Calculations on Si on C's site next to interstitial O in 4H-SiC (P63mc) (on the hexagonal site of C, net spin 0 μB at charge +2 and 1 μB at charge +1, in a metastable form at charge +1) with HISS (remark: one charge is never the lowest (negative U); other motions may carry the capture; the carrier changes its orbital on the way; such barriers missed their lab check, and real ones can be far lower) yield a Marcus-theory energy barrier to electron capture, initial charge +2 of 0.04 eV.